Computed values

formula, symmetry, method, result
strontium stannate (SrSnO3), R-3c, r2SCAN+SOC, spin-orbit-induced spin splitting in the valence band 0.00 meV; k-linear spin-splitting coefficient of the valence band 0.00 eV Å; SOC-induced conduction-band spin splitting 0.00 meV; linear spin-splitting coefficient of the conduction band 0.00 eV Å
Cs2Li2CeSe4, C2/m, r2SCAN+rVV10, atomic volume 29.2 Å3/atom
C24H34N4O6, P-1, HSE06, theoretical Eg^dir 4.37 eV; theoretical band gap including spin-orbit coupling 4.37 eV
Pr6Fe13Zn, I4/mcm, r2SCAN, praseodymium 5d occupation number per atom 2.5; normalized first moment of the occupied Pr 5d projected density of states about EF -1.37 eV; iron 3d occupation number per atom 6.7; normalized first moment of the occupied Fe 3d projected density of states about EF -2.55 eV; zinc 3d occupation number per atom 9.9; normalized first moment of the occupied Zn 3d projected density of states about EF -6.99 eV
Zr3(AsO4)4(O2)2, P-1, r2SCAN, hull distance 74 meV per atom; atomization energy per atom 5.04 eV atom⁻¹; density 3.42 g/cm³
Ba2CaPt4Sb3, P-4m2, r2SCAN+rVV10, density 9.95 g/cm³
Cs4TlAg3F12, Im-3m, r2SCAN, net spin moment 0.00 μ_B/atom
Mn3FeTe6, R3, r2SCAN, average net Bader charge per Mn atom 0.93 e; average net Bader charge per Fe atom 0.82 e; average net Bader charge per Te atom -0.60 e